Calculated properties

DD-r2SCANH with spin-orbit coupling run on La2NbReN6 (R3) finished: energy by which the lowest direct gap exceeds the band gap with the DD-r2SCANH functional = 0.20 eV
DD-r2SCANH with spin-orbit coupling run on NaAcO2 (Pnma) finished: energy by which the lowest direct gap exceeds the band gap with the DD-r2SCANH functional = 0.41 eV
DD-r2SCANH with spin-orbit coupling run on ZnGaAlTe4 (I-4) finished: energy by which the lowest direct gap exceeds the band gap with the DD-r2SCANH functional = 0.28 eV
DD-r2SCANH with spin-orbit coupling run on RbSrBi (Pnma) finished: energy by which the lowest direct gap exceeds the band gap with the DD-r2SCANH functional = 0.00 eV
DD-r2SCANH with spin-orbit coupling run on Ag2SiP2 (I-42d) finished: energy by which the lowest direct gap exceeds the band gap with the DD-r2SCANH functional = 0.02 eV
DD-r2SCANH with spin-orbit coupling run on Be3Hf2O7 (P-421m) finished: energy by which the lowest direct gap exceeds the band gap with the DD-r2SCANH functional = 0.00 eV
DD-r2SCANH with spin-orbit coupling run on BaAuTeF (P4/nmm) finished: energy by which the lowest direct gap exceeds the band gap with the DD-r2SCANH functional = 0.00 eV
DD-r2SCANH run on Li2BeCl4 (I-42m) finished: energy by which the lowest direct gap exceeds the band gap with the DD-r2SCANH functional = 0.06 eV
DD-r2SCANH with spin-orbit coupling run on Cu2Ti2O5 (C2/m) finished: energy by which the lowest direct gap exceeds the band gap with the DD-r2SCANH functional = 0.00 eV
DD-r2SCANH with spin-orbit coupling run on RbICl4 (I4/mcm) finished: energy by which the lowest direct gap exceeds the band gap with the DD-r2SCANH functional = 0.00 eV
DD-r2SCANH with spin-orbit coupling run on Li6AsF3 (Cmcm) finished: energy by which the lowest direct gap exceeds the band gap with the DD-r2SCANH functional = 0.14 eV
DD-r2SCANH run on calcium ferrite-type CaAl2O4 finished: energy by which the lowest direct gap exceeds the band gap with the DD-r2SCANH functional = 0.00 eV